Simulation summary

rev-vdW-DF2 predicts that the band of the rock of CH3 bonded to C (mixed with the wag of CH2 bonded to C and Mo; the lower in wavenumber of 2 such; one mode per cell) at the reacting site after the step O-MoCl4* + BEt3 → O-MoEtCl3* + BEt2Cl (earlier: MoCl5 binds at O-H and loses Cl as HCl) on low-cristobalite SiO₂(101) (single-silanol coverage: 4.9 nm⁻²) (1.6 nm² per periodic cell) (remark: not checked against measurements; the product may have lower forms) has an IR intensity per cell from the dynamic dipole normal to the surface of 60 km/mol.